According to HSE06, with r²SCAN's spin-orbit correction, NbTe4Br (C2/c) has a calculated bandgap of the photodiode absorber of 0.79 eV.

At the hybrid DFT (HSE06) level, Ca5As4P4 (C2/m) shows a calculated bandgap of 1.66 eV.

At the r²SCAN with independent particles and HSE06's gap, at 589 nm level, LuAlO3 (LuAP) (Pnma) shows an optical birefringence at λ = 589 nm (provided ħω is below the direct bandgap) of 0.032 and a n at 589 nm (for ħω < direct Eg) of 1.94.

At the DFT (r2SCAN) level, iridium silicide (Ir4Si5) (P2_1/m) (wavelength: 633, thickness: 10) shows a b* component in CIE L*a*b* color space of -1, a CIELAB chroma C*ab of 2, a flat-surface absorptance averaged over the solar spectrum of 59 %, a light transmittance τv of a layer of thickness 10 nm under daylight illumination of 33 %, a width of the spectral range with hyperbolic behavior of 0.21 eV and a polarization contrast in reflectance at 633 nm of 10 points.

According to a photodiode's simulation (drift-diffusion, with HSE06's gap and carriers and r²SCAN+rVV10's spectrum), strontium lanthanum telluride (SrLa2Te4) (I-42d) (remark: for evenly absorbed light, since the calculation absorbs none) has a PD bandwidth of 2.92 GHz and a J_sat of 912.7 A/cm².

According to r²SCAN+rVV10, CdBeTe2 (I-42d) has a lattice thermal conductivity along the most conductive direction at room temperature (BTE, r2SCAN) of 6.88 W/m·K and a relative increase in κph at room temperature with all elements monoisotopic (r²SCAN including dispersion forces) of 2.6 %.

At the DFT (r2SCAN) level, AuScSeS (P3m1) shows a calculated bandgap of 1.22 eV.

According to DFT (r2SCAN), a (112) slab of HgCrO4 (mercuric chromate) (Cmcm) (NSP calculation) has a valence band maximum below the vacuum level of 7.54 eV.